DFT results

Q: What does HSEsol give for Cs2Hg6S7 (space group P42nm)?
A: The magnetic moment is 0.0 μB per atom.